When a sheet of copper difluoride (biaxial strain ε_∥ = +2.4%) is calculated with PBEsol+U, the orientationally averaged effective hole mass (harmonic average) is 1.919 m0 and the largest on-site spin moment is 0.789 μB.
When InGaN2 (space group Cm) (+3% uniaxial strain along [100]) is calculated with RPBE (remark: doubtful: the gap is so narrow that the bands may be inverted), the orientationally averaged effective hole mass (harmonic average) is 0.126 m0.
When cubic Ca₃AsI₃ (space group Pm-3m) is calculated with WC, the orientationally averaged effective hole mass (harmonic average) is 0.314 m0.
When magnesium bismuth tin oxide (MgBi₂SnO₆) (space group Cm) is calculated with r2SCAN meta-GGA, the orientationally averaged effective hole mass (harmonic average) is 1.596 m0.
We ran r2SCAN meta-GGA on potassium lanthanum hafnium oxide (KLaHfO₄) (space group P4/nmm) (at the lattice parameters of KLaTiO₄) (remark: doubtful) and found that its orientationally averaged effective hole mass (harmonic average) is 4.780 m0.
We ran RPBE on Ba2AlNbO6 (space group Fm-3m) and found that its orientationally averaged effective hole mass (harmonic average) is 1.208 m0, its arithmetic mean of the Voigt and Reuss shear moduli is 91.32 GPa, its VRH Young's modulus is 226.9 GPa, its Poisson's ratio ν_H in the Hill approximation is 0.242 and its isotropic aggregate V_P is 6.618 km/s.
When Hg3Zn5S8 (space group Pm) (+3% uniaxial strain along [010]) is calculated with DFT (PBE), the orientationally averaged effective hole mass (harmonic average) is 0.343 m0.
We ran r2SCAN meta-GGA on Zn₂Ge₂N₃Cl₃ (space group R3) and found that its orientationally averaged effective hole mass (harmonic average) is 1.371 m0.
We ran vdW-DF on Sr3HfTi2O9 (space group P4/mmm) (at 5 GPa) (remark: doubtful) and found that its orientationally averaged effective hole mass (harmonic average) is 1.280 m0.
When indium gallium aluminum oxide (InGa₂AlO₆) (space group R3) is calculated with DFT-LDA (remark: doubtful), the orientationally averaged effective hole mass (harmonic average) is 1.586 m0.
We ran DFT-LDA on cubic perovskite YAlO3 (space group Pm-3m) and found that its orientationally averaged effective hole mass (harmonic average) is 0.718 m0, its arithmetic mean of the Voigt and Reuss shear moduli is 157.8 GPa, its VRH Young's modulus is 385.8 GPa, its elastic stiffness constant C11 is 435.9 GPa and its elastic stiffness constant C12 is 129.0 GPa.
When Zn₂Pb₆S₃Se₅ (space group Pm) is calculated with r2SCAN meta-GGA, the orientationally averaged effective hole mass (harmonic average) is 0.778 m0.
We ran DFT-LDA on MoSeTe (space group P63mc) and found that its orientationally averaged effective hole mass (harmonic average) is 1.089 m0.
When ZrSiC₂ (space group P6₃mc) is calculated with DFT (PBE), the orientationally averaged effective hole mass (harmonic average) is 1.004 m0.
We ran RPBE on ZnSiS₃ (space group R3c) and found that its orientationally averaged effective hole mass (harmonic average) is 0.674 m0.
When CuHFCl (space group R3m) (+2% equibiaxial strain in (0001), other strain components zero) is calculated with r2SCAN+D4 (remark: doubtful), the orientationally averaged effective hole mass (harmonic average) is 0.962 m0.
We ran DFT (PBEsol) on Al4PN3 (space group Cm) (remark: doubtful: the gap is so narrow that the bands may be inverted) and found that its orientationally averaged effective hole mass (harmonic average) is 0.387 m0.
When Mg₂GeTiO₆ (space group Cc) is calculated with DFT-LDA, the orientationally averaged effective hole mass (harmonic average) is 3.561 m0.
In the lab, Cu2Se (phase not stated) at ambient pressure shows a hole mass of 0.5 m_e (300 K). When dicopper selenide (space group Pn-3m) (under 4.5 GPa) is calculated with DFT (PBE) (remark: doubtful), the orientationally averaged effective hole mass (harmonic average) is 0.680 m0.
We ran DFT (PBE) on gallium aluminum selenide (GaAlSe₃) (space group Cm) and found that its orientationally averaged effective hole mass (harmonic average) is 0.874 m0.
When ScLuB₂S₆ (space group R-3) is calculated with revTPSS (remark: doubtful: the result may have an error that comes from the set-up or the analysis), the orientationally averaged effective hole mass (harmonic average) is 0.581 m0.
When ZrGe₃Si₂N₈ (space group C2) (+1.5% (001) biaxial strain) is calculated with DFT (PBEsol) (remark: doubtful), the orientationally averaged effective hole mass (harmonic average) is 1.697 m0.
We ran r2SCAN meta-GGA on a sheet of Bi₅SbSeTe₈ and found that its orientationally averaged effective hole mass (harmonic average) is 0.651 m0.
When In₄TeSe₂S (space group Cm) is calculated with DFT (PBE), the orientationally averaged effective hole mass (harmonic average) is 0.348 m0.
We ran TPSS on Zn₁₀SSe₈Te (space group Cm) (-3% (001) biaxial strain) (remark: doubtful) and found that its orientationally averaged effective hole mass (harmonic average) is 0.313 m0.
We ran DFT (PBE) on ordered Sn₀.₅Si₀.₅O₂ (space group Cc) (remark: doubtful) and found that its orientationally averaged effective hole mass (harmonic average) is 5.601 m0.
When Li₈GeO₆ (space group P6₃cm) (ε_[1-100] = +1.5%, uniaxial) is calculated with DFT-LDA, the orientationally averaged effective hole mass (harmonic average) is 2.192 m0, the strain-induced change in total energy is 0.804 meV per atom and the σ (uniaxial, tension positive) is 1.960 GPa.
When magnesium zinc oxide (MgZn₂O₃) (space group Cm) (+1.2% (100) biaxial strain) is calculated with r2SCAN meta-GGA, the orientationally averaged effective hole mass (harmonic average) is 0.851 m0, the strain-induced change in total energy is 2.000 meV per atom and the direction-averaged in-plane stress σ_ip (positive for tension) is 2.318 GPa.
We ran DFT-LDA on ScGe2SbTe5 (space group P3m1) and found that its orientationally averaged effective hole mass (harmonic average) is 0.140 m0.
In the lab, unstrained TiO2 (anatase, I41/amd) shows a hole mass of 0.8 m_e (298 K). We ran DFT (PBEsol) on titanium(IV) oxide (space group P6₄22) (-3% (0001) biaxial strain) and found that its orientationally averaged effective hole mass (harmonic average) is 1.814 m0, its strain-induced change in total energy is 7.717 meV per atom and its direction-averaged in-plane stress σ_ip (positive for tension) is -2.023 GPa.
We ran r2SCAN meta-GGA on potassium zinc sulfide (K₆ZnS₄) (space group P6₃mc) (ε_[11-20] = -1.5%, uniaxial) (remark: doubtful) and found that its orientationally averaged effective hole mass (harmonic average) is 1.689 m0.
When lanthanum yttrium aluminum oxide (LaYAl₂O₆) (space group R32) (-2.4% equibiaxial strain in (0001), other strain components zero) is calculated with DFT (PBE), the orientationally averaged effective hole mass (harmonic average) is 1.661 m0 and the direction-averaged in-plane stress σ_ip (positive for tension) is -12.95 GPa.